Simulation summary

We ran PET-OMat-S (machine-learned potential) on NiNaKF4 (No. 42) (pressurized to 5 GPa) and found that its atomic volume is 13.4 Å^3/atom. We ran optB88-vdW on NbBiTe4 (No. 74) (biaxially strained by -1% in the (010) plane) and found that its atomic volume is 35.0 Å^3/atom.